Calculated properties

* free-standing ZrO2 slab (parent phase: monoclinic P21/c, orientation: (110), cation layers: 5), bare: LDA on r2SCAN+rVV10 geometries (remark: not checked against measurements) γ_surf (mean of both faces) 1.82 J/m2, ΔE vs. bulk monoclinic (P21/c) 877.7 meV per cation, absolute electrostatic potential energy difference between the vacuum regions on either side of the slab 0.03 eV
* freestanding Hf0.5Zr0.5O2 membrane with (100) faces and 4 cation layers, derived from the polar oIII polymorph (Pca2_1), polar axis c, Hf and Zr in alternate planes, with 2 × (O replaced by 2 F) on each face per 26 Å² cell: LDA on r2SCAN+rVV10 geometries (remark: not checked against measurements) γ_surf (mean of both faces, relative to the crystal and free HF and H2O at 0 K) -1.15 J/m2, relative energy (references: monoclinic P21/c bulk, free HF and free H2O, 0 K) -415.5 meV per cation, bulk energy of the parent phase with respect to monoclinic P21/c bulk 43.3 meV per cation, oxygen-to-fluorine substitution energy of the bare film per O replaced by 2 F (reactant HF, byproduct H2O, negative if favorable) -2.342 eV, vacuum level on the side the polarization points toward minus that on the opposite side -0.03 eV
* freestanding HfO2 membrane with (010) faces and 2 cation layers, derived from the polar oIII polymorph (Pca2_1), polar axis c, with 2 H2O taken up on each face per 26 Å² cell: PBEsol on r2SCAN+rVV10 geometries (remark: the same calculation in r2SCAN+rVV10 missed its lab check) γ_surf (mean of both faces, relative to the crystal and free H2O at 0 K) -0.15 J/m2, integral adsorption energy per H2O, starting from the uncovered film (negative for exothermic uptake) -1.596 eV